compound, system, method, remark, result
wurtzite ZnO with Mg on 16.7% of the cation sites, "stress-free, one quasi-random Zn40Mg8O48 cell, single domain", LDA, not checked against measurements, "e33 piezoelectric coefficient 1.37 C/m2; e31 piezoelectric coefficient -0.68 C/m2; e15 piezoelectric coefficient -0.52 C/m2; effective thin-film piezoelectric coefficient e31,f -1.41 C/m2"
4H-SiC, "O_{C}–As_{Si} complex, in its lowest form at each charge", HSE06, not checked against measurements, "lowest principal value of the force dipole tensor at defect charge q = +2, Fermi level at the top of the valence band (positive when it dilates the crystal) -6.1 eV; intermediate principal value of the elastic dipole tensor (positive = expansive) for charge state +2, Fermi level at the VBM 3.3 eV; largest principal value of the elastic dipole tensor in charge state +2 with the Fermi level at the VBM (positive for lattice expansion) 17.0 eV"
bixbyite In2O3, "H_{O} defect, charge +1", r2SCAN, "rough, as an atom is too loosely held to be harmonic", H self-force constant along the softest principal axis 1.4 eV/Å²; H self-force constant in the principal direction of intermediate stiffness 2.2 eV/Å²; on-site force constant of H along the stiffest direction 4.0 eV/Å²
dissociation of adsorbed CH3C(CH3)NCCH3 into CH3C(CH2)NCCH3* and H* on Al-terminated θ-CuAl2(001), -, RPBE//rev-vdW-DF2, not checked against measurements, "reaction energy E_rxn, non-interacting separate adsorbates 0.29 eV"
Ru adatom on Ru(0001) at a B step with a triangular microfacet and Sn at every third edge site, -, transition-state theory on r2SCAN+rVV10 with PBEsol's prefactor, this method missed its lab check on barriers; the program warned about an electronic state; functionals disagree on its spin; the slab's magnetism may be an artefact; the added element's arrangement is assumed, hop-over (roll-over) step-descent rate per path at 25 °C 0.42 s⁻¹; hop-over (roll-over) step-descent rate per path at 100 °C 160 s⁻¹; hop-over (roll-over) step-descent rate per path at 250 °C 140000 s⁻¹; hop-over (roll-over) step-descent rate per path at 400 °C 5.8e+06 s⁻¹
gaseous CoH(CO)4, name: tetracarbonylhydridocobalt, ωB97M-V//ωB97X-D3(BJ), -, "ΔE_relax (cation, neutral geometry → cation geometry) -0.84 eV"
Ga2O3 (amorphous), "O atom (bonded to 3 Ga; 3.46 Å from the defect) at an O vacancy (charge +2; the missing O was bonded to 2 Ga; nearest metals Ga at 2.4 Å, Ga at 2.7 Å, Ga at 3.0 Å, Ga at 3.3 Å and Ga at 3.5 Å)", HSE06 on r2SCAN geometries, such values missed their lab check; a learned potential made the glass, ¹⁷O quadrupole coupling constant (C_Q) 4.70 MHz
hydrogen interstitial (H_i) in a-In-Ga-Zn-O with In:Ga:Zn = 4:1:1, "174-atom sample no. 5, Fermi level at the conduction band minimum, against ½H2", HSE06 (relaxed in HSE06), a learned potential made the glass; not checked against measurements, "E_form at the most stable site (q = -1, hydride only for q = -1) 0.52 eV"